We ran LC-ωPBE-D3(BJ)/SMD//B3LYP-D4 on the cleavage of the Zr–O bond by aqueous OH⁻ in the ZrF3-OZr(OH)3 cluster model of ZrO2 (hydrolysis in 1 M etchant with 3 extra explicit solvent waters) (remark: this method missed its lab check; the metal has fewer neighbors than in many solids, so may react far more easily than its film; the metal may hold too few waters; ωB97M-V's barriers on metals are below measured ones; forms with a further bridge, which can be much lower, were left out) and found that its ΔG‡ at 25 °C (maximum rise in G from the reactants or any prior minimum) is 59.8 kJ/mol and its log10 of the per-bond transition state theory rate in s⁻¹ at 25 °C in 1 M etchant is 2.3. We ran ωB97M-V/SMD//B3LYP-D4 on the aqueous cleavage of the Si-H bond of Si(NH2)3-H (a cluster model of hydrogen-rich nitride or polysilazane) by water (model with 3 extra explicit waters, reacting associatively in pure water) (remark: this method missed its lab check; probably overstates the barrier, as another protonated group would leave first) and found that its overall free-energy barrier ΔG‡ (25 °C, largest climb from the reactants or any earlier minimum, even an off-pathway one) is 88.9 kJ/mol and its log10 of the per-bond transition state theory rate in s⁻¹ at 25 °C in pure H2O is -2.8. When the aqueous cleavage of the Si-O bond of Si(OH)3-OAl(OH)3⁻ (a cluster model of a silicate of Al) by water (helped by H3PO4) (extra explicit waters: 3, etchant: 1 M, mechanism: associative) is calculated with LC-ωPBE-D3(BJ)/SMD//B3LYP-D4 (remark: this method missed its lab check; the metal has fewer neighbors than in many solids, so may react far more easily than its film; the metal may hold too few waters; forms with a further bridge, which can be much lower, were left out), the ΔG‡ at 25 °C (maximum rise in G from the reactants or any prior minimum) is 77.6 kJ/mol and the log10 of the per-bond transition state theory rate in s⁻¹ at 25 °C in 1 M etchant is -0.8. When Si-H scission by H2O (aq., Si(GeH3)F2-H cluster for SiGe) (model with 3 extra explicit waters, reacting associatively in pure water) is calculated with r2SCAN-D4/SMD//B3LYP-D4 (remark: this method missed its lab check), the ΔG‡ at 25 °C (maximum rise in G from the reactants or any prior minimum) is 41.2 kJ/mol and the log10 of the per-bond transition state theory rate in s⁻¹ at 25 °C in pure H2O is 5.6. When the oxidation of the Si-Si bond in the silicon cluster model SiH(SiH3)2-SiH3 by HOCl in aqueous solution (microsolvated by 3 additional waters, 1 mol/L etchant, concerted oxidation) is calculated with DLPNO-CCSD(T)/CBS//B3LYP-D4 plus ωB97M-V/SMD solvation (remark: this method missed its lab check), the ΔG‡ at 25 °C (maximum rise in G from the reactants or any prior minimum) is 112.4 kJ/mol and the log10 of the per-bond transition state theory rate in s⁻¹ at 25 °C in 1 M etchant is -6.9. We ran ωB97M-V/SMD//B3LYP-D4 on the aqueous cleavage of the Si-N bond of Si(NH2)3-NH2 (a cluster model of silicon nitride) by acetic acid (extra explicit waters: 3, etchant: 1 M, mechanism: associative) (remark: this method missed its lab check; ωB97M-V's Si-N barriers are far below those from measured etch rates) and found that its ΔG‡ at 25 °C (maximum rise in G from the reactants or any prior minimum) is 22.7 kJ/mol, its log10 of the per-bond transition state theory rate in s⁻¹ at 25 °C in 1 M etchant is 8.8 and its log10 k_Eyring (second order, per bond, k in L mol⁻¹ s⁻¹, dilute limit, 25 °C) is 8.8. We ran ωB97M-V/SMD//B3LYP-D4 on the aqueous cleavage of the Si-N bond of Si(NH2)2-NH in the ring Si(NH2)2NH(SiH2NH) (a cluster model of silicon nitride) by water (3 further explicit waters, in pure water, a second alternative to the lowest path found, associative path) (remark: this method missed its lab check; ωB97M-V's Si-N barriers are far below those from measured etch rates) and found that its ΔG‡ at 25 °C (maximum rise in G from the reactants or any prior minimum) is 73.7 kJ/mol. We ran ωB97M-V/C-PCM//B3LYP-D4 on the aqueous cleavage of the B-O bond of B(OH)2-OSi(OH)3 (a cluster model of borosilicate glass) by HCl (3 further explicit waters, etchant at 1 mol/L, its parts already together, an alternative to the lowest path found, direct path with no adduct) (remark: this method missed its lab check) and found that its ΔG‡ at 25 °C (maximum rise in G from the reactants or any prior minimum) is 90.0 kJ/mol. We ran LC-ωPBE-D3(BJ)/SMD//B3LYP-D4 on P–O bond cleavage in PO(OH)2-OPO(OH)2 (a cluster model of phosphosilicate glass) by HF2⁻ in aqueous solution (extra explicit waters: 3, etchant: 1 M, mechanism: associative) (remark: this method missed its lab check) and found that its ΔG‡ at 25 °C (maximum rise in G from the reactants or any prior minimum) is 89.4 kJ/mol and its log10 of the per-bond transition state theory rate in s⁻¹ at 25 °C in 1 M etchant is -2.9. When Ga–As bond cleavage in Ga(OH)2(H2O)-AsH2 (a cluster model of GaAs) by H3PO4 in aqueous solution (1 further explicit water, etchant at 1 mol/L, a path on which the metal first binds the new group) is calculated with ωB97M-V/C-PCM//B3LYP-D4 (remark: this method missed its lab check; the metal has fewer neighbors than in many solids, so may react far more easily than its film; the metal may hold too few waters; ωB97M-V's barriers on metals are below measured ones), the ΔG‡ at 25 °C (maximum rise in G from the reactants or any prior minimum) is 74.4 kJ/mol and the log10 of the per-bond transition state theory rate in s⁻¹ at 25 °C in 1 M etchant is -0.2. When aqueous-phase Si–O bond scission by HF + H3O⁺ in the SiO2 model cluster Si(OH)3-OSi(OH)F2 (associative mechanism, not the lowest pathway located, 3 additional explicit waters, preformed etchant complex at 1 mol/L) is calculated with ωB97M-V/SMD//B3LYP-D4 (remark: this method missed its lab check), the ΔG‡ at 25 °C (maximum rise in G from the reactants or any prior minimum) is 60.9 kJ/mol. When the aqueous cleavage of the Ge-O bond of GeF3-OGe(OH)3 (a cluster model of GeO2) by HF with H3O⁺ (3 further explicit waters, etchant at 1 mol/L, its parts already together, an alternative to the lowest path found, associative path) is calculated with r2SCAN-D4/SMD//B3LYP-D4 (remark: this method missed its lab check; rough, as a constrained structure stands in for a saddle), the ΔG‡ at 25 °C (maximum rise in G from the reactants or any prior minimum) is 39.3 kJ/mol. We ran PBE0-D3(BJ)/SMD//B3LYP-D4 on the aqueous cleavage of the Si-N bond of Si(NH2)3-NH2 (a cluster model of silicon nitride) by water (helped by F⁻) (3 further explicit waters, etchant at 1 mol/L, an alternative to the lowest path found, associative path) (remark: this method missed its lab check; ωB97M-V's Si-N barriers are far below those from measured etch rates) and found that its ΔG‡ at 25 °C (maximum rise in G from the reactants or any prior minimum) is 95.3 kJ/mol. When the aqueous cleavage of the B-O bond of B(OH)2-OPO(OH)2 (a cluster model of borophosphosilicate glass) by HF with H3O⁺ (associative mechanism, not the lowest pathway located, 3 additional explicit waters, preformed etchant complex at 1 mol/L) is calculated with LC-ωPBE-D3(BJ)/SMD//B3LYP-D4 (remark: this method missed its lab check), the ΔG‡ at 25 °C (maximum rise in G from the reactants or any prior minimum) is 36.6 kJ/mol. We ran PBE0-D3(BJ)/SMD//B3LYP-D4 on the reaction with liquid water that breaks the Ta–N bond in a TaO(OH)2-NHTaO(OH)2 cluster representing the oxidized surface of tantalum nitride (neat H₂O, hydrolytic route, 3 added explicit H₂O) (remark: this method missed its lab check; the metal has fewer neighbors than in many solids, so may react far more easily than its film; the metal may hold too few waters; ωB97M-V's barriers on metals are below measured ones; forms with a further bridge, which can be much lower, were left out) and found that its ΔG‡ at 25 °C (maximum rise in G from the reactants or any prior minimum) is 40.9 kJ/mol and its log10 of the per-bond transition state theory rate in s⁻¹ at 25 °C in pure H2O is 5.6. When Si-Si cleavage by OH⁻(aq) in SiGe modeled as the SiH2(OH)-Si(SiH3)(GeH3)2 cluster (direct reaction in 1 M etchant without forming an adduct, 3 extra explicit solvent waters) is calculated with ωB97M-V/C-PCM//B3LYP-D4 (remark: this method missed its lab check), the ΔG‡ at 25 °C (maximum rise in G from the reactants or any prior minimum) is 63.5 kJ/mol and the log10 of the per-bond transition state theory rate in s⁻¹ at 25 °C in 1 M etchant is 1.7.